Sc2Pd3Sn (P-3m1), (0001) surface
functional: DFT (r2SCAN)
adsorption energy of intact CH4 (r²SCAN): -0.10 eV

AgSbTe (C2/m, #12), neutral vacancy on the Ag sublattice (VAg)
functional: r2SCAN+rVV10
total magnetic moment change ΔM upon vacancy formation: 0.00 Bohr magnetons